DFT results

rhombohedral Pd3S8 (R-3), (10-11) facet
functional: RPBE
adsorption energy of OH by RPBE: 0.83 eV
adsorption energy of OOH by RPBE: 4.17 eV
adsorption energy of OH less that of OOH by RPBE: -3.342 eV

tetragonal ordered CdTe0.2S0.8 (I-4), (120) facet
functional: r2SCAN
surface energy: 0.4 J/m²

rhombohedral WPd4 (R-3m)
functional: r2SCAN+rVV10
formation energy: 0.0 eV per atom

hexagonal SrGaAsO (P63mc)
functional: r2SCAN
volume: 21 Å³ per atom